Simulation summary

Compound	Symmetry	Case	Method	Shear elastic modulus [GPa]	Young's modulus (Y) [GPa]
Ga1 Ir7	#225	-	DFT-r2SCAN	189	478
Ba8SrAg6	R-3	-	DFT-r2SCAN	7	18
Ni1 Pd1 Si2	#31	-	DFT-r2SCAN	72	189
C1 Ca1 Mn1	#129	-	r2SCAN+rVV10	45	111
LaFe(BO3)2	R-3	-	r2SCAN+U	52	141
Tb2Ta3Si4	P21/c	-	DFT-r2SCAN	107	262
Ag2 Se1 Si1 Te2	#44	-	r2SCAN+rVV10	13	35
Cd1 Cu16 Fe7 Se32 Sn8	#121	-	DFT-r2SCAN	24	64
Al8 Mn4 Tm1	#139	-	DFT-r2SCAN	85	197
Sn1 Te4 Zr1	#36	-	DFT-r2SCAN	13	31
kyawthuite (BiSbO4)	C2/c	-	r2SCAN+rVV10	70	173
beta-HfNBr	#166	-	r2SCAN+rVV10	27	70
Cr1 Na1 Se2	#166	-	r2SCAN+rVV10	36	89
Mn2 Ru1 V3	#123	NM calculation	DFT-r2SCAN	123	321
Mn1 O4 Se5 Th4	#139	-	DFT-r2SCAN	52	134
CdMn7O12	Im-3	-	DFT-r2SCAN	82	219